## Sr₂ZnO₃ (Pnma), Sr-site Pr (Pr_Sr), site 4c at 0.09 0.25 0.22
hybrid DFT (HSE06) results
remark: 4f levels left out
E(1+/0) - E_VBM: 4.27 eV
donor ionization energy (1+/0): 0.03 eV

## α-quartz silicon dioxide, Ga-Sn pair (Ga_Si–Sn_Si)
PBE0 results
remark: some electrons of Ga_Si–Sn_Si(-2) may be the host's own
E(1-/2-) - E_VBM: 7.60 eV